First-principles data

MACE-MPA-0 (machine-learned potential) predicts that Cs₂CdGeTe₄ [I4̄2m, tetragonal] has a G_VRH of 5.91 GPa, an aggregate Young's modulus Y (VRH) of 15.46 GPa, an elastic stiffness constant C11 of 19.82 GPa, an elastic stiffness constant C12 of 8.86 GPa, an elastic stiffness constant C13 of 5.29 GPa and an elastic stiffness constant C33 of 48.02 GPa.
PET-OMAD-S (machine-learned potential) predicts that AgSn₂InTe₄ [P2/m, monoclinic] has a G_VRH of 19.19 GPa, an aggregate Young's modulus Y (VRH) of 51.09 GPa, a Hill-averaged Poisson ratio of 0.331, a vL (polycrystal) of 3.267 km/s, a transverse sound velocity vt of the polycrystalline aggregate of 1.641 km/s and an elastic-constant Debye temperature TD of 179.8 K.
SevenNet-l3i5 (machine-learned potential) predicts that BaRuPtO₆ [P3̄1m, trigonal] has a G_VRH of 29.81 GPa, an aggregate Young's modulus Y (VRH) of 79.61 GPa, a highest phonon frequency at q = 0 for the cell used in the calculation of 614.8 cm⁻¹, a ΔE relative to the P312 configuration of 23.43 meV per atom, a Hill-averaged Poisson ratio of 0.335 and a vL (polycrystal) of 4.354 km/s.
SevenNet-l3i5 (machine-learned potential) predicts that In3Ga2N5 [I-4m2] has a G_VRH of 60.06 GPa, an aggregate Young's modulus Y (VRH) of 157.9 GPa, an elastic stiffness constant C11 of 245.6 GPa, an elastic stiffness constant C12 of 60.38 GPa, an elastic stiffness constant C13 of 118.8 GPa and an elastic stiffness constant C33 of 189.7 GPa.
SevenNet-0 (machine-learned potential) predicts that Y2ScNi9 [R-3m] has a G_VRH of 49.72 GPa, an aggregate Young's modulus Y (VRH) of 133.6 GPa, an elastic stiffness constant C11 of 213.8 GPa, an elastic stiffness constant C12 of 112.1 GPa, an elastic stiffness constant C13 of 100.2 GPa and an elastic stiffness constant C33 of 231.8 GPa.
SevenNet-0 (machine-learned potential) predicts that Ba₂ZrO₂Se₂ [I4/mmm, tetragonal] has a G_VRH of 21.25 GPa, an aggregate Young's modulus Y (VRH) of 56.76 GPa, an elastic stiffness constant C11 of 139.0 GPa, an elastic stiffness constant C12 of 83.32 GPa, an elastic stiffness constant C13 of 22.20 GPa and an elastic stiffness constant C33 of 60.48 GPa.
MACE-MPA-0 (machine-learned potential) predicts that Hf3In [P63/mmc] has a G_VRH of 44.33 GPa, an aggregate Young's modulus Y (VRH) of 117.5 GPa, an elastic stiffness constant C11 of 170.7 GPa, an elastic stiffness constant C12 of 107.0 GPa, an elastic stiffness constant C13 of 66.97 GPa and an elastic stiffness constant C33 of 185.4 GPa.
PET-MAD-S 1.6 (machine-learned potential) predicts that Ag₃YGa₂Se₆ [I4̄, tetragonal] has a G_VRH of 9.89 GPa, an aggregate Young's modulus Y (VRH) of 27.85 GPa, an elastic stiffness constant C11 of 60.27 GPa, an elastic stiffness constant C12 of 45.51 GPa, an elastic stiffness constant C13 of 45.38 GPa and an elastic stiffness constant C33 of 59.88 GPa.
PBEsol predicts that InAlPBi [P3m1, trigonal] has a G_VRH of 23.99 GPa, an aggregate Young's modulus Y (VRH) of 62.43 GPa, an elastic stiffness constant C11 of 87.29 GPa, an elastic stiffness constant C12 of 39.89 GPa, an elastic stiffness constant C13 of 26.97 GPa and an elastic stiffness constant C33 of 109.0 GPa.
PET-OMat-S (machine-learned potential) gives Sc₄Pt₃In [R3̄m, rhombohedral] a G_VRH of 24.10 GPa, an aggregate Young's modulus Y (VRH) of 67.47 GPa, an elastic stiffness constant C11 of 162.2 GPa, an elastic stiffness constant C12 of 98.36 GPa, an elastic stiffness constant C13 of 79.85 GPa and an elastic stiffness constant C33 of 170.3 GPa.
vdW-DF-cx gives KHgN₃O₆ [R3, rhombohedral] a G_VRH of 10.52 GPa, an aggregate Young's modulus Y (VRH) of 28.33 GPa, an elastic stiffness constant C11 of 47.01 GPa, an elastic stiffness constant C12 of 25.21 GPa and an elastic stiffness constant C13 of 24.77 GPa.
MACE-MPA-0 (machine-learned potential) predicts that VAu₂ [P6/mmm, hexagonal] (remark: not the ground state) has a G_VRH of 18.76 GPa, an aggregate Young's modulus Y (VRH) of 53.59 GPa, an elastic stiffness constant C11 of 180.3 GPa, an elastic stiffness constant C12 of 169.8 GPa, an elastic stiffness constant C13 of 39.35 GPa and an elastic stiffness constant C33 of 263.9 GPa.
PET-MAD-S 1.6 (machine-learned potential) gives BaYCu₂Sn₂ [P3̄m1, trigonal] a G_VRH of 31.59 GPa, an aggregate Young's modulus Y (VRH) of 79.25 GPa, an elastic stiffness constant C11 of 115.9 GPa, an elastic stiffness constant C12 of 24.97 GPa, an elastic stiffness constant C13 of 38.32 GPa and an elastic stiffness constant C33 of 63.07 GPa.
PET-OMat-S (machine-learned potential) gives Zr3AlC [Pm-3m] a G_VRH of 75.49 GPa, an aggregate Young's modulus Y (VRH) of 190.1 GPa, an elastic stiffness constant C11 of 244.2 GPa, an elastic stiffness constant C12 of 75.20 GPa, an elastic stiffness constant C44 of 70.01 GPa and a Hill-averaged Poisson ratio of 0.259.
SevenNet-0 (machine-learned potential) gives BaLu2PdO5 [P4/mbm] a G_VRH of 63.31 GPa, an aggregate Young's modulus Y (VRH) of 166.4 GPa, an elastic stiffness constant C11 of 201.6 GPa, an elastic stiffness constant C12 of 126.2 GPa, an elastic stiffness constant C13 of 95.52 GPa and an elastic stiffness constant C33 of 323.0 GPa.
PET-MAD-S 1.6 (machine-learned potential) predicts that La4WAs2Te [P2/m] has a G_VRH of 27.13 GPa, an aggregate Young's modulus Y (VRH) of 69.54 GPa, a Hill-averaged Poisson ratio of 0.281, a vL (polycrystal) of 3.577 km/s, a transverse sound velocity vt of the polycrystalline aggregate of 1.973 km/s and an elastic-constant Debye temperature TD of 210.0 K.
PET-OMat-S (machine-learned potential) predicts that RhMn3Ag2 [Pm] (remark: doubtful) has a G_VRH of 31.01 GPa, an aggregate Young's modulus Y (VRH) of 83.76 GPa, a Hill-averaged Poisson ratio of 0.351, a vL (polycrystal) of 3.987 km/s, a transverse sound velocity vt of the polycrystalline aggregate of 1.912 km/s and an elastic-constant Debye temperature TD of 255.2 K.
PBEsol predicts that LiScHf₂O₆ [R3, rhombohedral] (keeping the LiScPb₂O₆ lattice) has a G_VRH of 75.64 GPa, an aggregate Young's modulus Y (VRH) of 182.5 GPa, an elastic stiffness constant C11 of 220.6 GPa, an elastic stiffness constant C12 of 67.80 GPa and an elastic stiffness constant C13 of 48.63 GPa.
PET-MAD-S 1.6 (machine-learned potential) predicts that HfIrGa₅ [P4/mmm, tetragonal] has a G_VRH of 43.70 GPa, an aggregate Young's modulus Y (VRH) of 114.2 GPa, an elastic stiffness constant C11 of 173.5 GPa, an elastic stiffness constant C12 of 49.66 GPa, an elastic stiffness constant C13 of 65.69 GPa and an elastic stiffness constant C33 of 177.2 GPa.
PET-OMat-S (machine-learned potential) gives La₃ScSb₅ [P6₃/mcm, hexagonal] a G_VRH of 31.69 GPa, an aggregate Young's modulus Y (VRH) of 80.54 GPa, an elastic stiffness constant C11 of 107.0 GPa, an elastic stiffness constant C12 of 43.81 GPa, an elastic stiffness constant C13 of 27.86 GPa and an elastic stiffness constant C33 of 114.5 GPa.
r²SCAN gives MgSb₂ [Cmce, orthorhombic] a G_VRH of 23.24 GPa, an aggregate Young's modulus Y (VRH) of 59.09 GPa, a Hill-averaged Poisson ratio of 0.271, a vL (polycrystal) of 3.777 km/s, a transverse sound velocity vt of the polycrystalline aggregate of 2.116 km/s and an elastic-constant Debye temperature TD of 229.4 K.
optPBE-vdW predicts that NaAlSe₂ [I4/mcm, tetragonal] has a G_VRH of 10.45 GPa, an aggregate Young's modulus Y (VRH) of 28.11 GPa, an elastic stiffness constant C11 of 34.40 GPa, an elastic stiffness constant C12 of 32.76 GPa and an elastic stiffness constant C13 of 10.76 GPa.
PET-OMat-S (machine-learned potential) predicts that Ti3TaCo4Al4 [Pmm2] has a G_VRH of 45.31 GPa, an aggregate Young's modulus Y (VRH) of 122.9 GPa, a Hill-averaged Poisson ratio of 0.356, a vL (polycrystal) of 5.523 km/s, a transverse sound velocity vt of the polycrystalline aggregate of 2.612 km/s and an elastic-constant Debye temperature TD of 363.8 K.
SevenNet-l3i5+D3(BJ) (machine-learned potential) gives ordered Sn₀.₅Ge₀.₅O₂ [I4̄m2, tetragonal] a G_VRH of 57.57 GPa, an aggregate Young's modulus Y (VRH) of 153.6 GPa, an elastic stiffness constant C11 of 276.9 GPa, an elastic stiffness constant C12 of 78.01 GPa, an elastic stiffness constant C13 of 117.4 GPa and an elastic stiffness constant C33 of 210.2 GPa.
rVV10 gives InSnCrF₆ [P3, trigonal] a G_VRH of 11.98 GPa, an aggregate Young's modulus Y (VRH) of 30.55 GPa, an elastic stiffness constant C11 of 57.21 GPa, an elastic stiffness constant C12 of 33.63 GPa, an elastic stiffness constant C13 of 12.40 GPa and an elastic stiffness constant C33 of 18.42 GPa.
EAM (force field) predicts that Ag₆Cu [R3̄, rhombohedral] has a G_VRH of 33.77 GPa, an aggregate Young's modulus Y (VRH) of 92.15 GPa, an elastic stiffness constant C11 of 171.5 GPa, an elastic stiffness constant C12 of 90.49 GPa, an elastic stiffness constant C13 of 78.46 GPa and an elastic stiffness constant C33 of 182.1 GPa.
r²SCAN predicts that SrMg₂As₂O₈ [P3̄, trigonal] has a G_VRH of 24.97 GPa, an aggregate Young's modulus Y (VRH) of 67.62 GPa, an elastic stiffness constant C11 of 121.2 GPa, an elastic stiffness constant C12 of 64.30 GPa and an elastic stiffness constant C13 of 53.70 GPa.
SevenNet-0 (machine-learned potential) predicts that CaBeSbH [P3m1] has a G_VRH of 17.23 GPa, an aggregate Young's modulus Y (VRH) of 46.24 GPa, an elastic stiffness constant C11 of 79.10 GPa, an elastic stiffness constant C12 of 46.29 GPa, an elastic stiffness constant C13 of 34.44 GPa and an elastic stiffness constant C33 of 58.98 GPa.
HSE06 predicts that TaFe₄Au [F4̄3m, cubic] (remark: doubtful) has a G_VRH of 71.57 GPa, an aggregate Young's modulus Y (VRH) of 187.8 GPa, an elastic stiffness constant C11 of 241.5 GPa, an elastic stiffness constant C12 of 129.4 GPa, an elastic stiffness constant C44 of 84.29 GPa and a Hill-averaged Poisson ratio of 0.312.
SevenNet-l3i5 (machine-learned potential) gives ordered Zr₀.₇₅Ti₀.₂₅Sb [P3m1, trigonal] a G_VRH of 21.55 GPa, an aggregate Young's modulus Y (VRH) of 59.74 GPa, an elastic stiffness constant C11 of 96.77 GPa, an elastic stiffness constant C12 of 78.23 GPa, an elastic stiffness constant C13 of 86.38 GPa and an elastic stiffness constant C33 of 96.07 GPa.
PBEsol predicts that Mg₆GeO₈ [Fm3̄m, cubic] has a G_VRH of 106.4 GPa, an aggregate Young's modulus Y (VRH) of 256.4 GPa, an elastic stiffness constant C11 of 262.0 GPa, an elastic stiffness constant C12 of 86.71 GPa and an elastic stiffness constant C44 of 121.1 GPa.
MACE-MPA-0 (machine-learned potential) predicts that CuSb₂PtO₆ [R3, rhombohedral] has a G_VRH of 12.67 GPa, an aggregate Young's modulus Y (VRH) of 34.19 GPa, an elastic stiffness constant C11 of 111.3 GPa, an elastic stiffness constant C12 of 76.10 GPa, an elastic stiffness constant C13 of 8.58 GPa and an elastic stiffness constant C33 of 31.67 GPa.